DFT results

At the rev-vdW-DF2 level, the reaction Al(CH3)3* → Al(CH3)2* + CH3* on Al-terminated γ-TiAl(110) precovered with 17.5 F per nm² (1.37 nm² cell) (remark: the layer has a lower arrangement that the search missed; the barrier may be too high, as the path starts above the reactants' lowest state; the surface itself rearranges; the search may have missed a lower arrangement of the layer; may include a further rebuilding of the surface) shows a Al-C distance in the transition state (breaking bond) of 3.57 Å, a magnitude of the transition state's imaginary frequency (rigid slab) of 42 cm-1, a net Bader charge on the adsorbate in the transition state of 0.24 e and a zero-point correction to the forward barrier of 0.03 eV.
According to rev-vdW-DF2, Hf(NH2)F2 on Hf/N-terminated HfN(100) has a net Bader charge on the adsorbate of -0.56 e, a work function change on adsorption (one adsorbate per 1.03 nm²) of 1.18 eV and a highest harmonic wavenumber of the adsorbate of 3397 cm-1.
At the HSE06 hybrid DFT level, Pt on Si's site next to Sb on Si's site in diamond cubic Si (space group Fd-3m) (in its lowest form at each charge) (remark: the spin is unsure) shows a transition level above valence band (0/-1) of 0.93 eV, a pressure coefficient of the transition level's height above the valence band (0/-1) of 0 meV/GPa and a pressure coefficient of the transition level's depth below the conduction band (0/-1) of -18 meV/GPa.
According to ωB97X-D3(BJ), the TS of the protolysis Nb(OH)2Cl3(g) + H2O(g) → Nb(OH)3Cl2(g) + HCl(g) (on the singlet potential energy surface) has a H-Cl distance (forming bond) of 1.40 Å and a H-Cl Mayer bond order (forming bond) of 0.70.
At the PBEsol on HSE06 geometries level, Pd_Ge in rutile germanium dioxide (space group #136) (charge -1, spin 1/2, about C2h symmetry, nucleus: Pd with 6 O at 1.97 to 2.08 Å, part of the defect and with the most spin) shows a net spin on the atom (in its Voronoi cell) of 0.596 electrons.
According to RPBE//r2SCAN+rVV10, the reaction O-H* + Mn(iPr-amd)2 → O-Mn(iPr-amd)* + HiPr-amd (first ligand exchange; iPr-amd = N,N'-diisopropylacetamidinato) on hydroxylated α-Al2O3(0001), with 15.3 bridging OH per nm² (1.37 nm² cell) (remark: not checked against measurements) has a reaction energy (from the separated reactants to the separated products) of 0.67 eV, a reaction energy (from the separated reactants to the separated products, at the best site found) of 0.49 eV, a reaction energy (from the separated reactants to the adsorbed products, before desorption) of 2.38 eV and a desorption energy of the gaseous product of -1.70 eV.
At the r2SCAN meta-GGA level, a-In-Nb-O (In:Nb = 5:1) containing an H_i defect (defect charge -1, Nb–H bond of 1.84 Å, H to nearest O 2.36 Å) (remark: a learned potential made the glass; this method's wavenumbers just missed their lab check) shows a highest harmonic wavenumber of H of 1622 cm-1 and a Bader charge of H of -0.50 e.
At the RPBE on r2SCAN geometries level, vacancy-mediated migration of bismuth in tungsten carbide (space group #187) (substitutional on the W site, paired with V_W) (remark: not checked against measurements; activation energies built on it missed their lab check) shows a migration barrier (within the (001) plane) of 4.55 eV, a upper bound on the migration barrier (in all three dimensions) of 4.61 eV and a top of the highest hop in which the guest moves (above the lowest guest-vacancy pair) of 1.40 eV.
According to r2SCAN+rVV10//rev-vdW-DF2, Ir(CH2CHCH2)* + O* → Ir(CH2CHCH)* + OH* on Ir(100) (remark: this method puts whole depositions too far uphill) has a reaction energy (each species adsorbed separately) of -0.40 eV.
At the r2SCAN on HSE06 geometries level, a nearest-neighbor F_O–La_Hf pair in ferroelectric orthorhombic hafnium oxide (charge -1, spin 1/2, on the O site with 3 Hf at a mean 2.10 Å, about C1 symmetry, nucleus: O with 4 Hf at 2.12 to 2.22 Å, 2.12 Å from the atom with the most spin) (remark: this charge is never the stable one; the electron may be partly the host's own) shows a quadrupole coupling eQVzz/h of ¹⁷O of 0.86 MHz and a net spin on the atom (in its Voronoi cell) of 0.093 electrons.
At the harmonic transition-state theory on rev-vdW-DF2 level, (CH3)2NNH2(ads) → CH3N(CH2)NH2(ads) + H(ads) on Ru(0001) at a C2H5 precoverage of 4.9 nm⁻² (A = 1.02 nm²) (remark: this method missed its lab check on clean surfaces' barriers; the layer has a lower arrangement that the search missed; the search may have missed a lower arrangement of the layer; any barrier to entering the layer is left out; may be too fast, as any rise to the separated fragments isn't counted) shows a log10 of the reaction probability per collision from the gas (300 °C, if the layer doesn't block it) of -3.8.
At the HSE06 hybrid DFT level, Cu_Y in C-type yttrium oxide (Y site in a shell of 6 O, mean radius 2.28 Å, charge states 0 and -1 with net moments of 2 μB and 1 μB respectively, the 0 state being metastable) shows a transition level above valence band (0/-1) of 1.18 eV and a transition level below conduction band (0/-1) of 4.48 eV.